formula; system; theory; remark; shortest distance from the molecule's Hf to an inhibitor's H [Å]; Δz of the precursor's Hf from the undisturbed layer's top heavy atom, positive above it [Å]; total Bader charge of the adsorbed molecule [e]
pristine Cu(111); "HfCl4 adsorbed on a full inhibitor layer of octylphosphonic acid (bound by OctPO3H2 → PC8H18O3* + ½ H2; 5.4 per nm²), less one molecule per cell,, 1.48 nm² cell"; r2SCAN+rVV10; the reference layer relaxed to a lower form; 2.84; 2.6; 0.00